Computed values

formula	case	method	shortest bond from adsorbate Zn to surface N [Å]
ZnMe2 adsorbed on bare TiN(100)	molecularly adsorbed at 0.86 per nm²	rev-vdW-DF2	2.13